{"compound": "TaSiCSn", "space_group": "Pmm2", "system": "-1% uniaxial strain along [001]", "method": "PBEsol", "remark": "doubtful", "mean Fermi velocity [10⁵ m/s]": 2.997}